SiH3Cl adsorbed on amorphous HfO2 with 6.7 OH per nm² (1.19 nm² cell) was studied in optB88-vdW//r2SCAN+rVV10 (remark: not checked against measurements; one patch of a glass that a learned potential made), where its adsorption energy of the intact molecule, negative when bound equals -0.57 eV.